DFT results

amorphous multicomponent oxide with In, Ga and Zn cations in a mole ratio of 1:3:2, mean spectrum of 8 random O atoms, quenched, defect-free, sample ID 1, 1 eV broadening applied, energy calibrant: measured ZnO peak; r2SCAN with half a core hole (remark: such values missed their lab check; a learned potential made the glass); O K-edge absorption onset at a cross section of 0.25 Mb 532.08 eV; E_centroid (O K-edge XAS, 528–548 eV) 539.06 eV; O K-edge NEXAFS peak position (1st of 2) 535.5 eV; absorption peak position E_peak at the O K edge (peak 2 of 2) 539.7 eV
gas-phase electron-impact dissociative ionization e + Mo(O)HCl → MoOCl⁺ + H + 2e; ωB97M-V//ωB97X-D3(BJ) (remark: not checked against measurements); 0 K thermochemical threshold energy 11.20 eV
hcp Ru(0001) / Sc-terminated CrB-type ScSi(010) junction, bottom layer first, 9 lower to 4 upper surface cells, strain at most 2.1%, close-packed rows parallel; r2SCAN (remark: an idealized interface; a lower structure may exist); Q_Bader/A of the lower Ru -4.0 e/nm²; net Bader charge per unit area of the upper ScSi 4.0 e/nm²
an extra Cu atom in amorphous InGaZnO4, charge +1, mean over cells; r2SCAN (remark: a learned potential made the glass); Bader charge of Cu at the migration saddle point 0.69 e; transition-state total magnetic moment for migration 0 μ_B; d_NN(Cu) at the migration transition state 1.88 Å; strain energy of the glass at the transition state of migration 1.67 eV
gaseous InMe(NMe2)2, name: bis(dimethylamido)(methyl)indium; r2SCAN-D4//ωB97X-D3(BJ) (remark: not checked against measurements); VIE 6.74 eV; ionization energy (adiabatic) 6.67 eV; electron affinity (adiabatic) 0.73 eV; E(neutral) − E(anion) at the anion's equilibrium geometry 1.24 eV
gaseous ReO3Me, name: methyltrioxorhenium; ωB97X-D3(BJ); Hirshfeld partial charge on rhenium 0.86 e; Hirshfeld charge on each O atom -0.29 e; Hirshfeld partial charge on the methyl (Me) ligand 0.01 e
amorphous Ga-Zn mixed oxide with a molar Ga-to-Zn ratio of 1:5, Zn atom (bonded to 4 O; 3.88 Å from the defect) (the higher in coupling of 2 such) at an O vacancy holding one H (charge -1; as H on metal; the missing O was bonded to 4 Zn; nearest metals Zn at 1.8 Å, Zn at 1.8 Å, Zn at 2.2 Å, Zn at 2.7 Å and Zn at 3.3 Å); r2SCAN (remark: such values missed their lab check; a learned potential made the glass; metals trap two of the electrons, and in HSE06 such forms are almost never as stable as charge +1); electric quadrupole interaction constant C_Q(⁶⁷Zn) 10.5 MHz; asymmetry parameter η of the electric field gradient tensor 0.75
Hf-site In near the a-HfO2/a-InGaZn4O7 interface, 1.1 Å into the amorphous HfO2 from interface 1, at a site bonded to 7 O, Fermi level at the VBM of amorphous InGaZn4O7, against tetragonal In and hcp Hf; HISS (remark: one site in one model; a hybrid's energy for a metal is a doubtful reference; not checked against measurements); formation energy (q = 0) 8.51 eV; formation energy (q = -1) 9.57 eV
an In dangling bond (backed by two P and one O) near the interface of HfO2 on In-terminated InP(001), 0.9 Å into the InP from interface 2, the lower cation-terminated (001) face of InP against HfO2, total charge 0, reaction: In• + H2 → In-H + H; HSE06 (remark: one path at one site in one model; the dangling bond's spin starts on another atom; the released atom ends up bonded, not free; not checked against measurements); initial-state energy, E_IS, with the lone neutral dangling bond and H2 in the gas phase as the energy zero -0.03 eV; TS energy referenced to the separated reactants, neutral dangling bond and gas-phase H2 1.83 eV; energy change from the isolated neutral dangling bond and gaseous H2 to the final state 1.21 eV; reaction energy from isolated reactants to isolated products 2.00 eV
amorphous HfO2 with 6.7 OH/nm², reaction HCOOH → O2CH* + H* (by O-H scission), 1.19 nm² surface unit cell; r2SCAN+rVV10 (remark: not checked against measurements; one patch of a glass that a learned potential made; other bonds change too); ΔE, separated reactants → adsorbed products -1.55 eV
NO adsorbed on hydroxylated wurtzite ZnO(10-10), with 3.0 terminal OH, 3.0 bridging OH and 3.0 H2O per nm², coverage 0.75 per nm², intact; HSE06-D3//r2SCAN+rVV10 (remark: not checked against measurements); binding energy to the surface (negative if bound) -0.15 eV
gas-phase reaction WOF2 → WF2 + O; PBE0-D3(BJ) (remark: not checked against measurements; spin-orbit coupling is treated only roughly; a ground state's spin is unsure); molar reaction enthalpy at 298 K 726.2 kJ/mol; ΔS_rxn (298 K, 1 bar) 122 J/(mol K)
ruthenium metal (P6_3/mmc, No. 194), [10-10] compression with full transverse and shear relaxation; r2SCAN (remark: past the first instability in r2SCAN); stored elastic energy at 11% strain in compression 321.0 meV atom⁻¹; stored elastic energy at 12% strain in compression 382.0 meV atom⁻¹; stored elastic energy at 12.2% strain in compression 397.4 meV atom⁻¹; stored elastic energy at 12.5% strain in compression 412.6 meV atom⁻¹; stored elastic energy at 12.8% strain in compression 427.6 meV atom⁻¹
Hf0.5Zr0.5O2 with tungsten on 12.5% of its cation sites and charge-compensating vacancies on 6.25% of its cation sites, in the polar orthorhombic Pca2_1 phase, stress-free, one Zr14Hf12W4O64 SQS, monodomain, 1 = long axis, 3 = polarization direction with fluorite as the nonpolar reference; r2SCAN (remark: not checked against measurements; the polar phase is strongly distorted); C11 194 GPa; C22 295 GPa; C33 284 GPa; C23 112 GPa; C13 50 GPa; C12 102 GPa
Te(tBu)2 adsorbed on hydroxylated α-Al2O3(0001), with 15.3 bridging OH per nm², 0.73 intact molecules per nm²; RPBE-D3//r2SCAN+rVV10 (remark: not checked against measurements); binding energy to the surface (negative if bound) -0.88 eV
c-elemental silicon, interstitial lithium atom (Li_i), charge +1, Td symmetry, atom: the defect's Li, with 10 Si as neighbours; PBEsol at r2SCAN's lattice; Einstein frequency along the stiffest axis (all other atoms fixed, 64-site supercell, single k-point) 394 1/cm
amorphous multicomponent oxide with In, Ga and Zn cations in a mole ratio of 2:1:1, O atom (bonded to 1 In, 1 Ga and 1 Zn; 3.27 Å from the defect) at interstitial H (charge -1; as H on metal; nearest metals Zn at 1.6 Å, Ga at 1.8 Å, In at 3.0 Å, In at 3.2 Å and Zn at 3.3 Å); r2SCAN (remark: not checked against measurements; a learned potential made the glass; usually not the lowest form at this charge; without the cell's charged background, about 0.2 eV higher per unit of positive charge; with the core hole its sign may differ); initial-state chemical shift of the O 1s binding energy from its mean in the defect-free film -0.06 eV; initial-state chemical shift of the O 1s XPS binding energy from the same atom's defect-free value -0.21 eV
clean NiAl(110) slab, surface Ni atom (bonded to H, 6 Al and 4 Ni, and to Si of the adsorbate; 0.1 Å above the adsorbate-free surface's top heavy atom; one of 2 alike) beside intact adsorbed SiH2Cl2, θ = 1.08 nm⁻²; r2SCAN on r2SCAN+rVV10 geometries (remark: partly dissociated, with a bond stretched by over 18%); ground-state Bader charge of Ni -1.34 e; Q_Bader of Ni (final state, incl. core-hole charge) -0.57 e
polar orthorhombic (Pca21) HfO2 with La on 6.25% of the cation sites and Nb on 6.25% of the cation sites, (001) film at -2% biaxial strain, one quasi-random Hf28La2Nb2O64 cell; r2SCAN+rVV10; Q_Bader(La), mean 2.14 e; Q_Bader(Hf), mean 2.72 e; Q_Bader(Nb), mean 2.88 e; Q_Bader(O), mean -1.35 e
Ge-doped antipolar orthorhombic Pbca HfO2 with 18.8% of the cation sites occupied by Ge, zero pressure, one Hf26Ge6O64 SQS; r2SCAN+rVV10; V per cation 32.17 Å3
amorphous InGaZnO4 of low density (4.75 g/cm³), O atom (bonded to 2 Ga and 1 Zn at 1.87 to 1.91 Å), defect-free, quenched sample 5; HSE06 on r2SCAN geometries (remark: such values missed their lab check; a learned potential made the glass); ¹⁷O quadrupole coupling constant (C_Q) 6.07 MHz
gas-phase WF5(OH) fragmentation yielding WF5 and OH; ωB97M-V//ωB97X-D3(BJ) (remark: not checked against measurements); bond strength (BDE, 0 K) 3.99 eV
polar orthorhombic (Pca21) Hf0.5Zr0.5O2 with Dy on 12.5% of the cation sites and compensating vacancies on 3.12% of the O sites, stress-free, one quasi-random Hf14Zr14Dy4O62 cell, single domain, axis 1 the long one and 3 along the polarization as counted from fluorite; HSE06 (remark: not checked against measurements); C44 76 GPa; C55 57 GPa; C66 97 GPa
gas-phase reaction [BH2(NH2)]2 → 2 BH2(NH2); a collision-limit estimate on ωB97M-V//PBE0-D3(BJ) (remark: not checked against measurements; at the collision or kT/h limit); log10 of an upper bound on the high-pressure rate constant in s⁻¹ at 300 °C 13.1; log10 of an upper bound on the high-pressure rate constant in s⁻¹ at 400 °C 13.1
amorphous multicomponent oxide with In, Ga and Zn cations in a mole ratio of 3:2:1, Ga atom (bonded to 4 O; 3.80 Å from the defect) at an O vacancy holding two H (charge 0; as two H on metals; the missing O was bonded to 2 In, 1 Ga and 1 Zn; nearest metals Zn at 1.9 Å, Ga at 2.1 Å, In at 2.5 Å, In at 3.1 Å and In at 3.6 Å); r2SCAN (remark: not checked against measurements; a learned potential made the glass; with the core hole its sign may differ); initial-state chemical shift of the Ga 1s binding energy from its mean in the defect-free film 0.45 eV; initial-state chemical shift of the Ga 1s XPS binding energy from the same atom's defect-free value 0.10 eV
the gas-phase ion-pair formation e⁻ + HfCl2(NEtMe) → HfCl2⁻ + NEtMe⁺ (rearranged) + e⁻; r2SCAN-D4//ωB97X-D3(BJ) (remark: not checked against measurements); 0 K thermochemical threshold energy 8.26 eV
cleavage of hydrogen from surface-bound COH, with CO and H both staying adsorbed, on Al3Ta(110) terminated by aluminum; rev-vdW-DF2 (remark: not checked against measurements); reaction energy with each species adsorbed separately -0.53 eV
polar orthorhombic (space group No. 29) HfO2 co-substituted with Al (6.25% of cation sites) and Y (6.25% of cation sites) plus compensating O-site vacancies (3.12% of O sites), σ = 0, Hf28Al2Y2O62 SQS (one configuration), homogeneous P reversal through Pbcm, O anions traversing the metal planes; r2SCAN (remark: not checked against measurements; the polar phase is strongly distorted); energy barrier for polarization reversal 174.1 meV per formula unit; energy difference between the reversed and initial states at fixed dopant positions 19.1 meV per formula unit; spontaneous polarization P_s (half the switched charge along c) 84.9 μC/cm2
hafnon (hafnium orthosilicate), interstitial hydrogen atom (H_i), charge -1, atom: Si with 1 H at 1.60 Å and 4 O at 1.66 to 1.72 Å, 1.6 Å from the defect; PBEsol ΔSCF on r2SCAN geometries (remark: such values missed their lab check; the frozen core may make Si's shifts 10 to 20% too large); change in silicon 2p binding energy from its perfect-crystal value -0.67 eV
gas-phase dissociative electron attachment e⁻ + AsH2Et → AsH2 + C2H5⁻; B2GP-PLYP-D3(BJ)//ωB97X-D3(BJ) (remark: not checked against measurements); 0 K thermochemical threshold energy 2.85 eV
interstitial H near the interface of SiO2 on Si0.75Ge0.25(110) strained to Si, 5.2 Å into the amorphous SiO2 from interface 2, bonded to 1 O at charge +1, bonded to 1 Si at charge -1, Fermi level at the VBM of Si0.75Ge0.25, against H2 molecules; HSE06 (remark: one site in one model; its depth differs with its charge; not checked against measurements); formation energy (q = +1) 0.69 eV; formation energy (q = -1) 2.73 eV
amorphous In-Ga mixed oxide with a molar In-to-Ga ratio of 3:1, O atom (neighbours In at 2.09 Å (which has 6 O), In at 2.12 Å (6 O), In at 2.18 Å (6 O), In at 2.31 Å (5 O)), quenched, defect-free, sample ID 1, 1 eV broadening applied, energy calibrant: measured ZnO peak; r2SCAN with half a core hole (remark: not checked against measurements; a learned potential made the glass); oxygen K-edge photoabsorption cross section at peak 1 of 2 1.31 Mb; σ_abs at O K-edge peak 2 of 2 1.03 Mb